Simulation summary

crystal	symmetry	case	theory	remark	result
C	No. 227	substitutional O (O_{C}), charge -1, spin 1/2, about Cs symmetry, nucleus: C with 3 C at 1.46 to 1.48 Å, 2.94 Å from the atom with the most spin	DD-PBE0 on HSE06 geometries	-	A_iso(¹³C) 79.1 MHz; dipolar ¹³C hyperfine coupling constant T (A∥ = a_iso + 2T) 26.5 MHz; ∫(ρ↑ − ρ↓) dV over the atom's Voronoi cell 0.221 electrons
4H-SiC	No. 186	vacancy–F complex (Va_{Si}–Fᵢ), 4H polytype, charge 0, spin 3/2, on the hexagonal site of Si, about Cs symmetry, nucleus: C with 4 Si at 1.87 to 1.90 Å, 2.87 Å from the atom with the most spin, mean of 2 alike	hybrid DFT (HSE06)	a state with opposed spins is lower; not HSE06's ground state	A_iso(¹³C) 7.20 MHz; dipolar ¹³C hyperfine coupling constant T (A∥ = a_iso + 2T) 1.47 MHz; ∫(ρ↑ − ρ↓) dV over the atom's Voronoi cell 0.040 electrons; s contribution to the site's PAW-sphere spin magnetisation 0.004 electrons; PAW-sphere p spin population of the atom 0.021 electrons